{"compound": "Hf3Cu4Si2 (hafnium copper silicide)", "space_group": "P-62m", "system": "(10-10) facet, thickness t = 5.4 Å", "method": "r²SCAN", "vacuum work function [eV]": 3.55}
{"compound": "Mg6RhAg", "space_group": "I4/mmm", "system": "(100) surface, 11.4 Å film", "method": "TM", "vacuum work function [eV]": 3.98}